Simulation summary

r2SCAN fit to orders run on SrLa7Cr4Ru4O24 (space group P1), transition: Curie finished: Curie temperature TC in the mean-field approximation (energy-mapping method) = 381 K, Curie-Weiss temperature from energy mapping = 345 K, width of the magnon spectrum from mapping the energies of magnetic orders onto a spin model = 198 meV, Dsw (energy-mapping method) = 479 meV Å²